Computed values

## O vacancy near the interface of amorphous HfO$_2$ on single-layer WS$_2$, 4.2 Å from interface 1 in a-HfO$_2$, coordinated by 3 Hf
HSE06+D3(BJ) results
remark: one site in one model; one charge is only metastable; this method missed its lab check; includes rebonding
total mass-weighted displacement, +1/0: 4.2 amu^½ Å

## reaction IrCp(CO)2* → Ir(CO)2* + (Cp)* on Ir(111) precovered with 7.4 O per nm², slab area 1.61 × 10⁻¹⁴ cm² per cell
rev-vdW-DF2 results
remark: the barrier may be far too high, as the path may not begin at the reactant's lowest pose; DFT didn't follow the whole path
iridium-carbon distance in the activated complex (bond being broken): 2.88 Å
magnitude of the imaginary frequency at the transition state in the rigid-slab approximation: 102 cm-1
Q$_{ads}$^TS (Bader, net): 0.27 e
ZPE difference between transition state and initial state: -0.03 eV

## gaseous Ru(HCOO)Cl(CO)3
ωB97X-D3(BJ) results
μ: 4.21 D

## theta-Al2O3 (C2/m), Mg on Al's site next to interstitial H, charge 0, C1 symmetry, local vibrational mode: the 2nd highest of 2, a bend or wag of H across its bond to O
PBEsol at r2SCAN's lattice results
harmonic wavenumber ν̃: 1271 cm-1

## amorphous oxide of Ga and Zn in the atomic ratio 1:5, Ga atom (bonded to 4 O; to 5 O without the defect; 2.47 Å from the defect) at an O vacancy with one H 2.6 Å away (charge -1; as H on metal; the missing O was bonded to 1 Ga and 2 Zn; the metals nearest to the vacant site are Zn at 1.4 Å, Zn at 1.5 Å, Zn at 1.8 Å, Ga at 2.5 Å and Zn at 2.9 Å)
DFT-r2SCAN results
remark: not checked against measurements; a learned potential made the glass; it may ionize in a larger cell; metals trap two of the electrons, and in HSE06 such forms are almost never as stable as charge +1; without the cell's charged background, about 0.2 eV higher per unit of positive charge; with the core hole its sign may differ
initial-state contribution to the Ga 1s binding energy shift from the average over Ga atoms in the defect-free film: 0.55 eV
initial-state ΔBE(Ga 1s) vs. the same atom without the defect: 0.47 eV

## isolated Ni adatom on Au(111)
r2SCAN+rVV10 results
d$_{min}$(adatom–Au) at the lowest-energy adsorption site: 2.47 Å
adsorption height at the most stable site, measured from the clean surface's topmost atom: 1.74 Å
Bader charge at the lowest-energy site: 0.40 e
adatom spin moment magnitude (Hirshfeld) at the preferred adsorption site: 1.11 Bohr magnetons
energy of the hcp hollow relative to the fcc hollow: 0.041 eV

## amorphous In-Ga-Zn oxide (In:Ga:Zn = 1:3:6), O atom (bonded to 1 Ga and 3 Zn; to 1 Ga and 2 Zn without the defect; 3.19 Å from the defect) at interstitial H (charge +1; as a hydroxyl; nearest metals Zn at 2.4 Å, Zn at 2.4 Å, Zn at 2.6 Å, Ga at 2.8 Å and Zn at 2.8 Å)
DFT-r2SCAN results
remark: not checked against measurements; a learned potential made the glass; includes a lasting rearrangement of the glass; without the cell's charged background, about 0.2 eV higher per unit of positive charge; with the core hole its sign may differ
initial-state contribution to the O 1s binding energy shift from the average over O atoms in the defect-free film: -0.30 eV
initial-state ΔBE(O 1s) vs. the same atom without the defect: 0.18 eV

## reaction of HF with Zn(OH)(TeH)(H$_2$O)$_2$ in water to give ZnF(OH)(H$_2$O)$_2$ and TeH$_2$, non-ionized species at 1 mol·L⁻¹ in pure water, solvent not modeled explicitly
LC-ωPBE-D3(BJ)/SMD//B3LYP-D4 results
remark: checked against only a few measurements; the continuum hydrates HF too weakly
free-energy change ΔG from reactants to products at 25 °C: 17.6 kJ mol⁻¹

## GaN, In substituting for Ga paired with a N vacancy defect, global-minimum configuration found for each charge state
DD-r2SCAN results
remark: not checked against measurements
relaxation volume for q = +1, E$_F$ at the VBM: 4.6 Å^3
Ω$_{rel}$ for q = +1 with E$_F$ at the conduction-band minimum: 10.6 Å^3
change in formation energy per unit tensile biaxial strain in the (001) plane for charge state +1 with the Fermi level at the valence band maximum: -97 meV/%
strain derivative of the defect formation energy for uniaxial stress along [100] (tensile strain positive), charge state +1, E$_F$ at the VBM, minimum over defect orientations: -56 meV/%
strain coefficient of the formation energy (tension positive) for uniaxial loading along [100] with free lateral relaxation, most positive over orientations, charge +1, Fermi level at E$_V$: -21 meV/%

## amorphous SiO2 on amorphous InGaZnO4 (model 2), added Sn atom (bonded to 5 O at 1.98 to 2.28 Å and 1 F at 2.10 Å; 4.1 Å into the amorphous InGaZnO4 from the interface) at Sn on Ga's site with added F (charge 0; 5.0 Å into the amorphous InGaZnO4 from the interface) in a stack
DFT-HSE06 results
remark: one small model of the interface
q_Sn (IAO, ground state): 1.79 e

## t-HfO$_2$:Ba (P42/nmc) with 6.25% Ba on the cation sublattice and 3.12% charge-compensating V_O on the O sublattice, ε$_{xx}$ = ε$_{yy}$ = 0% referred to the polar phase's (111) plane, this phase's own lowest-energy orientation, one SQS realization, Hf$_{30}$Ba$_2$O$_{62}$
DFT-r2SCAN results
remark: not checked against measurements; the tetragonal cell is distorted, and is tetragonal only on average
min(a$_{pc}$, b$_{pc}$, c$_{pc}$): 5.099 Å
intermediate axis length of the pseudocubic unit cell: 5.167 Å
longest pseudocubic lattice parameter: 5.201 Å

## CH$_3$OH* → CH$_3$* + OH* over Ru(10$\bar{1}$5) precovered with 4-isopropyltoluene at 0.6 nm⁻², 1.69 nm² cell, cymene: p-cymene
rev-vdW-DF2 results
remark: this method missed its lab check on clean surfaces' barriers; the search may have missed a lower arrangement of the layer; the clean surface was searched harder than the layer; the clean surface's cell may differ in width
change in transition-state energy from the clean surface, with both energies relative to the gas: 0.41 eV

## HfO$_2$ (polar orthorhombic Pca2₁) doped with Gd on 12.5% of the cation sublattice and charge-balanced by vacancies on 3.12% of O sites, (111) film under 0% biaxial strain, one quasirandom Hf$_{28}$Gd$_4$O$_{62}$ supercell, lowest of the unconstrained polarization-reversal paths found, 32 f.u. reversed
HSE06 on r2SCAN+rVV10 geometries results
remark: not checked against measurements
polarisation switching barrier: 39.3 meV per formula unit

## adsorbate-free Ni(111), recoil ejection of Ni from the surface, single trajectory, 6.479 eV recoil of the topmost Ni atom along the outward surface normal, 9 Ni–Ni bonds to the substrate, cell area 0.62 nm², T = 0 K
r2SCAN molecular dynamics results
outward normal displacement of Ni at t = 119.49 fs: 3.51 Å
outward normal displacement of Ni at t = 159.71 fs: 4.05 Å

## monoclinic ZrO2 (P21/c), La on Zr's site next to a vacancy of O, in its lowest form at each charge
DFT-HSE06 results
remark: the supercell may bias an open shell's anisotropy; not checked against measurements
dE_f/dε for biaxial strain in the (001) plane, tension positive, q = 0: -135 meV/%
strain derivative of the defect formation energy under uniaxial tension along [100], charge state 0: -39 meV/%

## amorphous oxide of In and Ga in the atomic ratio 3:1, O atom (bonded to 1 In and 2 Ga at 1.82 to 2.14 Å), sample 7, generated by quenching, no defect introduced
LAK on r2SCAN geometries results
remark: such values missed their lab check; a learned potential made the glass
¹⁷O quadrupolar coupling constant C_Q: 4.47 MHz

## amorphous In-Ga-Zn-O (In:Ga:Zn = 2:1:3), O atom (bonded to 2 Ga and 2 Zn; 3.48 Å from the defect) at an O vacancy holding one H (charge -1; as H on metal; the missing O was bonded to 1 In, 1 Ga and 1 Zn; nearest metals Zn at 1.7 Å, Ga at 1.7 Å, In at 2.3 Å, In at 2.8 Å and Zn at 3.2 Å)
DFT-r2SCAN results
remark: not checked against measurements; a learned potential made the glass; it may ionize in a larger cell; metals trap two of the electrons, and in HSE06 such forms are almost never as stable as charge +1; without the cell's charged background, about 0.2 eV higher per unit of positive charge; with the core hole its sign may differ
initial-state contribution to the O 1s binding energy shift from the average over O atoms in the defect-free film: -0.73 eV
initial-state ΔBE(O 1s) vs. the same atom without the defect: -0.21 eV

## H-covered 4H-SiC(0001) with bilayer steps, apart from the reacting sites, reaction H(g) + SiH2Cl* → SiH2* + HCl(g) (abstraction by a radical) at a surface C atom at a step's edge, H bonded to a neighbouring C, A = 2.62 nm² per cell
ωB97M-V//r2SCAN+rVV10 results
remark: r2SCAN+rVV10 missed its lab check on barriers
E$_a$ from the adsorbed state: 0.86 eV
E$_{TS}$ relative to separated reactants: 0.75 eV
reverse activation barrier measured from the adsorbed final state: 0.68 eV
energetic span δE, max(E$_j$ − E$_i$) with state j after state i, desorption included: 0.86 eV

## reaction Cu(hfac)(cod)(g) + 1/2 H2(g) → Cu(s) + Hhfac(g) + cod(g), Hhfac: hexafluoroacetylacetone (enol), cod: 1,5-cyclooctadiene, hfac: hexafluoroacetylacetonate
ωB97M-V with measured sublimation enthalpies results
remark: this method missed its lab check
enthalpy of reaction at 298 K: 0.04 eV

## Br* on Mo(321) with 7.2 pre-adsorbed Br* per nm², slab area 1.11 × 10⁻¹⁴ cm² per cell
rev-vdW-DF2 results
Bader net charge Q$_{ads}$: -0.46 e
adsorbate-induced work function change: 0.16 eV
highest harmonic vibrational frequency of the adsorbate: 171 cm-1

## Si$_2$N$_2$O (amorphous), reaction Si-N + H2S → Si-SH + H-N of one molecule with one Si-N bond, at one 1.72 Å bond picked for a low transition state, with the attacked Si bonded to 1 O and 3 N, and the leaving N to 3 Si at angles of 87° and 122° to the bond, at the transition state
r2SCAN+rVV10 results
remark: a learned potential made the glass; the attacked bond doesn't fully break
distance between the attacked Si and the leaving N: 1.80 Å
Si···S separation of the attacked centre and the guest molecule's S: 2.92 Å
distance d(S–H) between the molecule's S and the H being transferred: 2.00 Å
internuclear distance r from the migrating H to the leaving-group N: 1.10 Å

## wurtzite AlN (P63mc), Au on Al's site, charge -1, spin 1/2, about C3v symmetry, nucleus: Au with 4 N at 2.15 to 2.20 Å, part of the defect and with the most spin
r2SCAN on HSE06 geometries results
atomic spin population (Voronoi partitioning): 0.376 electrons

## Co_i in amorphous La$_2$O$_3$, q = +1, mean over supercells
DFT-r2SCAN results
remark: a learned potential made the glass
QTAIM charge of Co at the transition state of migration: 0.65 e
transition-state total magnetic moment for migration: 2 Bohr magnetons
nearest-neighbor distance of Co at the transition state of migration: 1.78 Å
network deformation energy of the glass in the activated state of the diffusion hop: 0.95 eV

## 6-atom antimony cluster on the (111) surface of silver, minimum-energy configuration found, non-reacted with the surface
DFT-PBEsol results
remark: the same calculation in r2SCAN+rVV10 missed its lab check; a larger cell may hold a lower, longer shape
E$_b$ = [n E$_{adatom}$/slab − E$_{cluster}$/slab − (n − 1) E$_{slab}$]/n: 0.43 eV
adatom detachment energy (one atom, final state an isolated adatom): 0.41 eV
E$_{bind}$ per atom, free-atom reference (positive = stable): 3.42 eV
energy required to break up into separate 4- and 2-atom clusters on the surface: 0.33 eV
energy required to break up into separate 3- and 3-atom clusters on the surface: -0.05 eV